First-principles data

hybrid DFT (HSE06) predicts that IrRh<sub>6</sub>Cd (space group P4/mmm) (with the lattice vectors of IrRh<sub>6</sub>Zn) has a calculated VBM–CBM gap of 0.0 eV.

hybrid DFT (HSE06) predicts that Mg<sub>2</sub>Pb<sub>3</sub>GeSn<sub>2</sub>Se<sub>8</sub> (space group C2/m) has a calculated VBM–CBM gap of 0.5 eV.

RS-DDH gives C<sub>2</sub>H<sub>6</sub>Hg<sub>2</sub>O<sub>6</sub>Te<sub>2</sub> (space group C2/c) (at 6 GPa) a calculated VBM–CBM gap of 3.3 eV.

r2SCAN0 gives GeSiO<sub>4</sub> (space group I4<sub>1</sub>md) ((001) biaxial strain, ε = +1.5%) a calculated VBM–CBM gap of 6.4 eV.

HSE12s gives AlSe<sub>2</sub> (space group P-1) (with the lattice vectors of AlS<sub>2</sub>) a calculated VBM–CBM gap of 1.4 eV.

DFT (r2SCAN) predicts that CoCuAl (space group I4mm) (ε_[100] = +0.75%, uniaxial) has a calculated VBM–CBM gap of 0.0 eV.

GLLB-SC gives Pb<sub>3</sub>Si<sub>3</sub>N<sub>8</sub> (space group P-6) (with the lattice vectors of Ge<sub>3</sub>Si<sub>3</sub>N<sub>8</sub>) a calculated VBM–CBM gap of 1.0 eV.

GFN1-xTB (tight binding) predicts that 33R-SiC (space group R3m) (at 4 GPa) has a calculated VBM–CBM gap of 2.3 eV. As measured, SiC (33R, R3m) at ambient pressure has a band gap of 3.0 eV.